PBE+D4 predicts that Al4B4N4AsP3 (space group P-6m2, No. 187) (remark: doubtful: it includes the strain energy of another functional's geometry) has a formation energy referenced to the P-6m2 phases of AlBNAs and AlBNP of -3.495 meV/atom. DFT (PBE) predicts that a hexagonal Mn3Ga(0001) slab (space group P63/mmc, No. 194) (6.3-Å-thick slab) (remark: not the ground state; doubtful: the cells may be in different spin or electronic states, so their differences needn't come from the stated change) has a specific surface energy of 1.61 J/m^2. revTPSS gives P substituting for C (site 4 of 5) in SiC (space group P3m1) (1 in 20) (remark: doubtful: it includes the strain energy of another functional's geometry) a substitution energy E_sub of 2.71 eV. optB86b-vdW predicts that an isolated sheet of ZrSnS4 (space group P2/m, No. 10) (2-layer) has an ionization energy of 6.67 eV. DFT-LDA predicts that a CSi7(11-20) slab (space group R3m, No. 160) (5.5-Å-thick slab) has a WF of 5.06 eV. DFT (PBEsol) predicts that a neutral nickel monovacancy (VNi) in half-Heusler LuNiSb (24-site supercell) has an average outward breathing displacement of the defect's nearest neighbours of -0.037 angstrom and a maximum change in position of a host atom of 0.136 angstrom. DFT (PBE) gives a neutral oxygen monovacancy (VO) in MgCo2O4 (space group Fd-3m, No. 227) (relative to the pure elements, supercell of 28 atoms) an E_form of 3.60 eV. PBE+D3(BJ) gives a substitutional antimony impurity at the tellurium site (SbTe) (site 1 of 4) in WMoTe4 (space group P21/m, No. 11) (12.5% Sb substitution) an average DOS within approximately ±0.4 eV of the Fermi level of 0.340 states/eV per atom.